Simulation summary

HSE06 hybrid DFT gives $\mathrm{V_{Mg}}$ in MgO (Fm$\bar{3}$m, no. 225) (charge 0, spin 1, about D4h symmetry) (remark: HSE06, which gave the structure, may spread the hole too far) a total spin population on the Mg atoms of -0.03 electrons and a total spin population on the O atoms of 2.03 electrons.
LAK on r²SCAN geometries predicts that an O atom (bonded to 1 In, 1 Ga and 1 Zn; to 1 In, 2 Ga and 1 Zn without the defect; 2.74 Å from the defect) at an O vacancy (charge +2; the missing O was bonded to 2 In and 1 Zn; nearest metals Zn at 2.0 Å, In at 2.3 Å, In at 2.6 Å, Ga at 3.2 Å and Zn at 3.3 Å) in amorphous In-Ga-Zn oxide (In:Ga:Zn = 3:1:2) (remark: such values missed their lab check; a learned potential made the glass) has a ¹⁷O C_Q of 3.87 MHz.
rev-vdW-DF2//r²SCAN+rVV10 predicts that the reaction Hf* + 4 F* + Hacac(g) → Hf vacancy + HfF3(acac)(g) + HF(g) at a top Hf atom (originally bonded to 6 F) on amorphous HfF$_{4}$ (1.39 nm² cell) (remark: r2SCAN+rVV10 missed its lab check on which materials etch; one site of one small amorphous model) has a ΔE$_{rxn}$ per atom removed (overall reaction) of 2.05 eV.
ωB97M-V//ωB97X-D3(BJ) gives dissociative ionization of gaseous RhF(CO)$_{3}$ to RhF(CO)$_{2}$⁺ + CO + 2e⁻ by electron impact (remark: not checked against measurements) a thermodynamic threshold energy at 0 K of 10.45 eV.
r²SCAN+rVV10 on rev-vdW-DF2 geometries gives an ordered monolayer of the phosphonic acid C18H39O3P (R-PO(OH)2 → RPO3H* + H*, R = octadecyl, H* on a surface anion) on clean (0001) facet of α-phase Al$_{2}$O$_{3}$ (remark: not checked against measurements; a small difference, which magnifies errors; at one density or more, protons moved, so the layer isn't quite the equation's product; at one density or more, includes a rearrangement of the surface) a differential reaction energy per molecule from 2.56 to 3.41 molecules/nm² (negative = favorable) of -3.0 eV and a differential reaction energy per molecule from 3.41 to 5.11 molecules/nm² (negative = favorable) of -4.9 eV.
r²SCAN+rVV10 on r²SCAN geometries predicts that a single interstitial Mo atom in a-Si$_{2}$N$_{2}$O (charge +1, mean over cells) (remark: not checked against measurements; a learned potential made the glass; the guest binds to a flaw of the glass in some cells; an electronic state is unsure) has a migration energy barrier to a distance of 10 Å, referenced to the lowest site of 3.34 eV.
PBEsol on HSE06 geometries predicts that the $\mathrm{F_{O}}$–$\mathrm{F_{O}}$ center in alpha-quartz SiO$_{2}$ (P3$_{2}$21, no. 154) (charge +1, spin 1/2, about C1 symmetry, nucleus: F with 1 Si at 1.59 Å, part of the defect, 2.68 Å from the atom with the most spin) (remark: this charge is never the stable one) has a site spin magnetisation (Voronoi-cell integration) of 0.113 electrons.
binary-encounter-Bethe (BEB) theory on Hartree-Fock orbitals with an ωB97M-V threshold predicts that gaseous InMe2(tBu) (name: (tert-butyl)dimethylindium) (remark: not checked against measurements) has an ionization rate constant K$_{iz}$ for Maxwellian electrons at T$_{e}$ = 2 eV of 6.9e-16 m³/s, an ionization rate constant K$_{iz}$ for Maxwellian electrons at T$_{e}$ = 3 eV of 4.7e-15 m³/s, an ionization rate constant K$_{iz}$ for Maxwellian electrons at T$_{e}$ = 5 eV of 2.8e-14 m³/s and an ionization rate constant K$_{iz}$ for Maxwellian electrons at T$_{e}$ = 10 eV of 1.5e-13 m³/s.
r²SCAN+rVV10 predicts that tricarbonyl(2,3-dimethylbutadiene)ruthenium adsorbed on a full inhibitor layer of ethanol (bound by EtOH → C2H5O* + ½ H2; 6.7 per nm²) on bare TiN(100) slab (1.78 nm² cell) has a d$_{min}$(H_molecule–H_inhibitor) of 2.15 Å, a height of the precursor Ru atom above the topmost heavy atom of the undisturbed layer of 3.8 Å and a net QTAIM (Bader) charge of the adsorbed species of -0.01 e.
r²SCAN-D4//ωB97X-D3(BJ) gives the gas-phase dissociation Hf(OMe)4(AsH3) → Hf(OMe)3(AsH3) + OCH3 (remark: not checked against measurements) a 0 K bond dissociation energy of 4.78 eV.
r²SCAN on r²SCAN+rVV10 geometries predicts that 2H-WS$_{2}$ (space group P63/mmc) with V replacing 4.17% of the W atoms (7.7×10²⁰ cm⁻³) (bulk layered crystal, periodic array of neutral dopants, at the undoped r2SCAN+rVV10 lattice) (remark: not checked against measurements) has a spin-orbit correction to the Fermi level's depth below the valence band maximum of the undoped host with rigid bands at the same hole density of -0.001 eV.
r²SCAN+rVV10 gives Sc-doped wurtzite AlN with Sc on 41.7% of cation sites ((0001) film at -2% biaxial strain, one quasi-random Al28Sc20N48 cell) a cell volume per cation of 23.31 Å3, a lattice parameter ratio c/a of 1.580, a u$_{avg}$ (wurtzite internal parameter) of 0.3875 and an average biaxial film stress σ$_{f}$ (compressive negative) of -5.2 GPa.
r2SCAN meta-GGA gives the $\mathrm{N_{O}}$–$\mathrm{V_{In}}$ center in bixbyite In$_{2}$O$_{3}$ (Ia$\bar{3}$, no. 206) (charge +2, C1 symmetry, local vibrational mode: the 3rd highest of 3 found about its light atoms) (remark: its lab check passed, but had no case like this; the defect has a further local mode, which wasn't calculated) a Δω$_{harm}$ (¹⁴N → ¹⁵N at the defect N) of -5.2 cm⁻¹.
DFT (PBEsol) predicts that a 5-atom Pt cluster on bare W-terminated WC(0001) (unreacted with the surface) (remark: the same calculation in r2SCAN+rVV10 missed its lab check; a larger cell may hold a lower, longer shape) has an energy of the heaped or upright form less the flat-lying form of 1.64 eV.
harmonic transition-state theory on optB88-vdW//rev-vdW-DF2 gives the reaction CHCHCH* → C2H2* + CH* on Cu(111) (remark: the same calculation in rev-vdW-DF2 missed its lab check on barriers) a log10 k$_{fwd}$ (s⁻¹) at 200 °C of -4.0, a log10 k$_{fwd}$ (s⁻¹) at 300 °C of -1.0, a log10 k$_{fwd}$ (s⁻¹) at 400 °C of 1.1 and a log10 k$_{b}$ (s⁻¹ per site, unit coverages) at 300 °C of 7.2.
r²SCAN on r²SCAN+rVV10 geometries gives a surface Si atom (bonded to 4 Ti and 3 Si, and to Si of the adsorbate; level with the adsorbate-free surface's top heavy atom) beside reacted SiH2(NHtBu)2 (split into C8H21N2Si (on Si and Ti) and H (on Si)) on clean (001)-oriented C54 TiSi$_{2}$ surface (coverage 0.64 per nm²) (remark: the thin slab distorts; the surface is metastable, as it has a lower form; other products may be lower) a ground-state Bader charge of Si of -0.38 e and a Bader atomic charge q(Si) in the core-hole final state, hole charge counted of -1.40 e.
r²SCAN+rVV10 predicts that one Sn atom on free-standing monolayer 1T-SnS2 with two S vacancies, one in each face and as close as they can be (where it lands, in a periodic sheet of 46 atoms) has a HOMO energy relative to the vacuum level on the atom's side of -5.75 eV and a LUMO energy relative to the vacuum level on the atom's side of -4.73 eV.
HSE06 hybrid DFT predicts that the $\mathrm{Li_{Zn}}$–$\mathrm{V_{O}}$ center in ZnGaInO$_{4}$ (P2/m, no. 10) (Ga and Zn ordered in rows, charge 0, spin 1/2, on the O site with 3 In and 1 Zn at a mean 2.12 Å, about Cs symmetry, nucleus: In with 6 O at 2.14 to 2.21 Å, 5.79 Å from the atom with the most spin) (remark: this charge is never the stable one; the isotropic part lacks core polarization) has a ¹¹⁵In isotropic hyperfine constant of 52.1 MHz and an axial hyperfine parameter b for indium-115 (with A∥ = a + 2b) of 0.48 MHz.
r2SCAN meta-GGA predicts that cleavage through a sheet of Sc on Al sites in the (10-10) plane of AlN (P63mc) (wurtzite structure, 1.62 Sc per nm² or 1 per 4 primitive cells of the plane, neutral cell, cut between atomic planes 1.79 Å apart, with Al and N outermost on both sides, with Sc on the relaxed surface after cleaving) has a Bader charge on Sc of 1.86 e, a nearest Sc–N separation of 1.93 Å and a vertical position of Sc with respect to the outermost host atom (positive outward) of 0.28 Å.
r²SCAN-D4//ωB97X-D3(BJ) predicts that the capture of a free electron by vapor-phase Rh(SiH$_{3}$)(CO)$_{2}$ with dissociation to Rh(CO)$_{2}$⁻ + SiH$_{3}$ (remark: not checked against measurements) has a thermodynamic threshold energy at 0 K of 0.55 eV.
r2SCAN meta-GGA predicts that wurtzite Zn$_{0.67}$Mg$_{0.33}$O doped with Zr (4.17% of cation sites), charge-compensated by cation vacancies (4.17% of cation sites) (stress-free, one quasi-random Zn28Mg16Zr2O48 cell) (remark: not checked against measurements) has a piezoelectrically stiffened longitudinal sound velocity along the c axis of 5.77 km/s.
rev-vdW-DF2 gives an ordered monolayer of the amine C6H7N (R-NH2 → RNH2*, R = phenyl) on bare monoclinic HfO2(001) (2.53 molecules per nm², 2 per cell) (remark: this kind of calculation missed its lab check; such changes were mostly too negative; includes a rearrangement of the surface) a work function change upon coating (vacuum level shift, no band bending) of -1.51 eV.
HSE06 on r²SCAN geometries gives an O atom (bonded to 2 In and 1 Zn at 1.85 to 2.14 Å) in amorphous InGaZnO_x (In/Ga/Zn molar ratio 2/3/1) (defect-free, quenched sample 1) (remark: such values missed their lab check; a learned potential made the glass) a ¹⁷O C_Q of 3.37 MHz.
HSE06 hybrid DFT gives interstitial H in 4H-SiC (P63mc) (4H polytype, charge 0, spin 1/2, about C3v symmetry, nucleus: H with 3 Si at 1.94 Å and 3 C at 2.09 to 2.10 Å, part of the defect and with the most spin) (remark: this charge is never the stable one) a smallest-magnitude principal value of the ¹H hyperfine tensor of 1054 MHz, an intermediate-magnitude principal value of the ¹H hyperfine tensor of 1054 MHz and a strongest principal component of the ¹H hyperfine interaction of 1054 MHz.